Simulation summary

At the HSE06 hybrid DFT level, the Y-Sr pair (Y_{Hf}–Sr_{Hf}) in m-HfO₂ (remark: the host may rearrange around Sr_Hf–Y_Hf(-1)) shows a metastable (−/2−) thermodynamic transition level above the valence band edge of 2.05 eV and a metastable (−/2−) thermodynamic transition level below the conduction band edge of 3.64 eV.